Calculations on the Mn(Hf) defect in monoclinic hafnium oxide [No. 14] (total spin moment of 4 μB in the -1 charge state and 5 μB in the -2 charge state) with r2SCAN (remark: such values missed their lab check) yield a ΔE_rel at q = -1, initial geometry q = -2 of 1.21 eV, a S (q = -1, from the q = -2 geometry) of 28, a ħΩ (charge -1, -1/-2 configuration coordinate) of 38 meV, a ΔE_rel at q = -2, initial geometry q = -1 of 1.39 eV, a S (q = -2, from the q = -1 geometry) of 37 and a ħΩ (charge -2, -1/-2 configuration coordinate) of 33 meV.